At the r2SCAN+rVV10 level, free-standing rs-GaN(100) (bulk space group Fm-3m, thickness of 6 cation layers) (bare surfaces) (remark: not checked against measurements) shows a mean bond length of N bound to 5 cations (at the surface) of 2.11 Å and a mean Bader charge of N bound to 5 cations (at the surface) of -1.65 e.